Simulation summary

formula	system	theory	remark	result
methylated a-SiO2 representing SiOCH, with surface densities of 2.8 nm⁻² for Si-CH3 and 1.4 nm⁻² for OH	reaction [C2H3O2]* + Ru(C6H6)(chd) → [C2H3O2]Ru(C6H6)* + chd (Ru(C6H6)(chd) = (benzene)(1,3-cyclohexadiene)ruthenium) at a full inhibitor layer of acetic acid (bound by AcOH + OH* → C2H3O2* + H2O; 0.7 per nm²), 10 Pa gas pressure, 1.45 nm² cell	transition-state theory on rev-vdW-DF2//r2SCAN+rVV10	not checked against measurements; from a constrained structure, not a true saddle; one patch of a glass that a learned potential made; the products lie above the transition state; the separated products may be too high; the slab may have a lower form; with estimated vibrations	log10 of the net turnover frequency in s⁻¹ at 150 °C, neglecting competing reactions -34.3; log10 of the net turnover frequency in s⁻¹ at 250 °C, neglecting competing reactions -27.6; log10 of the net turnover frequency in s⁻¹ at 350 °C, neglecting competing reactions -23.4
bare W(110)	reaction [C6H5FN]* + MoCl5 → Cl* + [C6H5FN]MoCl4* at a full inhibitor layer of FC6H4NH2 (bound by FC6H4NH2 → C6H5NF* + ½ H2; 2.7 per nm²), 1.48 nm² cell, gas at 10 Pa	transition-state theory on rev-vdW-DF2//r2SCAN+rVV10	not checked against measurements; each molecule is taken to wait as the bound ion; from a constrained structure, not a true saddle; the adsorbed precursor is ionized, so this holds only at about one per cell; the product can fall back, so it assumes a further step that takes 1 s; with estimated vibrations	log10 of the net turnover frequency in s⁻¹ at 250 °C, neglecting competing reactions -0.7; log10 of the net turnover frequency in s⁻¹ at 400 °C, neglecting competing reactions -3.7; log10 of the net turnover frequency in s⁻¹ at 550 °C, neglecting competing reactions -5.7
wurtzite-structure (B4) CoO(0001) with 5.7 bridging OH per nm², standing in for the native oxide of cobalt	reaction O-H* + Ru(PhEt)(Et-chd) → O-Ru(PhEt)(Et-chd·H)* (Ru(PhEt)(Et-chd) = (1-ethyl-1,4-cyclohexadiene)(ethylbenzene)ruthenium), 10 Pa gas pressure, 1.40 nm² cell	transition-state theory on rev-vdW-DF2//r2SCAN+rVV10	this method missed its lab check on sticking probabilities; a lower path may exist; crowded by its periodic images; the product can fall back, so it assumes a further step that takes 1 s; this method nearly closes the oxide's gap; with estimated vibrations	log10 of the net turnover frequency in s⁻¹ at 150 °C, neglecting competing reactions -11.2; log10 of the net turnover frequency in s⁻¹ at 250 °C, neglecting competing reactions -11.7; log10 of the net turnover frequency in s⁻¹ at 350 °C, neglecting competing reactions -12.1; log10 of the net turnover frequency in s⁻¹ at 450 °C, neglecting competing reactions -12.3
amorphous HfO2 with 6.7 OH per nm²	reaction O-H* + Hf(NMe2)4 → O-Hf(NMe2)3* + HNMe2 (Hf(NMe2)4 = tetrakis(dimethylamido)hafnium) at a full inhibitor layer of 1,2-ethanedithiol (bound by ethanedithiol + OH* → C2H5S2* + H2O; 3.3 per nm²), 1.19 nm² cell, gas at 10 Pa	transition-state theory on r2SCAN+rVV10	not checked against measurements; a surface atom is drawn up, over an unknown barrier; from a constrained structure, not a true saddle; one patch of a glass that a learned potential made; with estimated vibrations	log10 of the net turnover frequency in s⁻¹ at 150 °C, neglecting competing reactions -14.9; log10 of the net turnover frequency in s⁻¹ at 250 °C, neglecting competing reactions -13.1; log10 of the net turnover frequency in s⁻¹ at 350 °C, neglecting competing reactions -11.9
O-terminated TiN(111) with 1 ML O on the sites of the next N layer and H on 1/3 of the O atoms	reaction O-H* + Zr(NMe2)4 → O-Zr(NMe2)3* + HNMe2 (with further changes of bonds; Zr(NMe2)4 = tetrakis(dimethylamido)zirconium), 10 Pa gas pressure, 0.93 nm² cell	transition-state theory on optB88-vdW//r2SCAN+rVV10	r2SCAN+rVV10 missed its lab check on sticking probabilities; a lower, reacted state exists; an upper limit; no saddle was found; other bonds change too	log10 of the net turnover frequency in s⁻¹ at 150 °C, neglecting competing reactions 4.2; log10 of the net turnover frequency in s⁻¹ at 250 °C, neglecting competing reactions 4.1; log10 of the net turnover frequency in s⁻¹ at 350 °C, neglecting competing reactions 4.1; log10 of the net turnover frequency in s⁻¹ at 450 °C, neglecting competing reactions 4.1
amorphous WO3 with 4.1 OH per nm² (a model of tungsten's native oxide), carrying the product of O-H* + RuCpEt(CO)2 → O-Ru(C5H5)(CO)2* + C2H6	reaction Ru(C5H5)(CO)2* + H2 → RuH(C5H5)(CO)2* + H* (with that H on an atom that held the fragment, and then RuC7H6O2 leaves to the gas), 10 Pa gas pressure, 1.46 nm² cell	transition-state theory on ωB97M-V//r2SCAN+rVV10	not checked against measurements; an upper limit; one patch of a glass that a learned potential made; the precursor's own reaction is doubtful	log10 of the net turnover frequency in s⁻¹ at 150 °C, neglecting competing reactions -8.7; log10 of the net turnover frequency in s⁻¹ at 250 °C, neglecting competing reactions -6.3; log10 of the net turnover frequency in s⁻¹ at 350 °C, neglecting competing reactions -4.6; log10 of the net turnover frequency in s⁻¹ at 450 °C, neglecting competing reactions -3.4
non-crystalline TiO2 with 4.1 OH nm⁻², on which O-H* + MoOCl4 → O-MoOCl3* + HCl has taken place	reaction MoOCl3* + H2 → MoHCl3(OH)*, 10 Pa gas pressure, 1.46 nm² cell	transition-state theory on r2SCAN+rVV10	not checked against measurements; one patch of a glass that a learned potential made; the product can fall back, so it assumes a further step that takes 1 s; with estimated vibrations	log10 of the net turnover frequency in s⁻¹ at 150 °C, neglecting competing reactions -18.0; log10 of the net turnover frequency in s⁻¹ at 250 °C, neglecting competing reactions -16.5; log10 of the net turnover frequency in s⁻¹ at 350 °C, neglecting competing reactions -15.5; log10 of the net turnover frequency in s⁻¹ at 450 °C, neglecting competing reactions -14.7
Cu(111) (clean surface)	reaction [C6H5N]H* + RuO4 → [C6H5N]ORuO2(OH)* at a full inhibitor layer of aniline (bound by aniline → C6H6N* + ½ H2; 5.4 per nm²), less one molecule per cell,, 10 Pa gas pressure, 1.48 nm² cell	transition-state theory on optB88-vdW//r2SCAN+rVV10	not checked against measurements; the adsorbed precursor is ionized, so this holds only at about one per cell; with estimated vibrations	log10 of the net turnover frequency in s⁻¹ at 350 °C, neglecting competing reactions -1.8
Ru(0001) (clean surface)	reaction Ru(acac)2(CO)2 → Ru(acac)(CO)2* + acac* (Ru(acac)2(CO)2 = bis(acetylacetonato)dicarbonylruthenium) at a full inhibitor layer of acetic acid (bound by AcOH → C2H3O2* + ½ H2; 7.6 per nm²), 10 Pa gas pressure, 1.57 nm² cell	transition-state theory on optB88-vdW//r2SCAN+rVV10	not checked against measurements; a surface atom is drawn up, over an unknown barrier; from a constrained structure, not a true saddle; the final products' energy is unknown; with estimated vibrations	log10 of the net turnover frequency in s⁻¹ at 150 °C, neglecting competing reactions -78.5; log10 of the net turnover frequency in s⁻¹ at 250 °C, neglecting competing reactions -64.1; log10 of the net turnover frequency in s⁻¹ at 350 °C, neglecting competing reactions -54.4
clean NiSi(010) (Pnma setting, b the shortest axis)	reaction Hf(NMe2)4 → Hf(NMe2)3* + NMe2* (Hf(NMe2)4 = tetrakis(dimethylamido)hafnium) at a full inhibitor layer of aniline (bound by aniline → C6H6N* + H*; 2.7 per nm²), less one molecule per cell,, 10 Pa gas pressure, 1.13 nm² cell	transition-state theory on r2SCAN+rVV10	not checked against measurements; an unconfirmed saddle; the product can fall back, so it assumes a further step that takes 1 s; the slab has a lower form; with estimated vibrations	log10 of the net turnover frequency in s⁻¹ at 150 °C, neglecting competing reactions -5.4; log10 of the net turnover frequency in s⁻¹ at 250 °C, neglecting competing reactions -8.3; log10 of the net turnover frequency in s⁻¹ at 350 °C, neglecting competing reactions -10.3
hydroxylated rutile SnO2(110), with 4.7 terminal OH and 4.7 bridging OH per nm²	reaction O-H* + HfCp(NMe2)3 → O-Hf(C5H5)(NMe2)2* + HNMe2 (HfCp(NMe2)3 = (cyclopentadienyl)tris(dimethylamido)hafnium), 1.29 nm² cell, gas at 10 Pa	transition-state theory on r2SCAN+rVV10	this method missed its lab check on sticking probabilities; an electron probably moves on adsorption; an upper limit; no saddle was found; sensitive to the slab's thickness	log10 of the net turnover frequency in s⁻¹ at 150 °C, neglecting competing reactions 4.1; log10 of the net turnover frequency in s⁻¹ at 250 °C, neglecting competing reactions 4.1; log10 of the net turnover frequency in s⁻¹ at 350 °C, neglecting competing reactions 4.0; log10 of the net turnover frequency in s⁻¹ at 450 °C, neglecting competing reactions 4.0
Rh(111) (clean surface)	reaction MoO2Cl2 → MoO2Cl* + Cl* at a full inhibitor layer of aniline (bound by aniline → C6H6N* + ½ H2; 3.0 per nm²), less one molecule per cell,, 10 Pa gas pressure, 0.99 nm² cell	transition-state theory on rev-vdW-DF2//r2SCAN+rVV10	not checked against measurements; its electronic state is in doubt; r2SCAN+rVV10's magnetism here may be an artefact; the product can fall back, so it assumes a further step that takes 1 s; with estimated vibrations	log10 of the net turnover frequency in s⁻¹ at 250 °C, neglecting competing reactions -8.6; log10 of the net turnover frequency in s⁻¹ at 400 °C, neglecting competing reactions -6.7; log10 of the net turnover frequency in s⁻¹ at 550 °C, neglecting competing reactions -5.6